Computed values

Within DD-PBE0 on HSE06 geometries, Ga on Mg's site in MgO in Fm-3m (charge 0, spin 1/2, about Oh symmetry, nucleus: Mg with 6 O at 2.10 Å, 5.95 Å from the atom with the most spin, mean of 12 alike) (remark: this charge is never the stable one; the isotropic part lacks core polarization) is found to have an isotropic part of the ²⁵Mg hyperfine tensor of -0.76 MHz and an axial component b of the ²⁵Mg hyperfine tensor (A$_{∥}$ = A$_{iso}$ + 2b) of -0.02 MHz.